r2SCAN meta-GGA run on TmCo2Si2 (space group I4/mmm) finished: interband ε2 (0.5 eV) = 46, interband ε2 (0.75 eV) = 48, interband ε2 (1 eV) = 30, interband ε2 (1.25 eV) = 23, interband ε2 (1.5 eV) = 18, interband ε2 (2 eV) = 14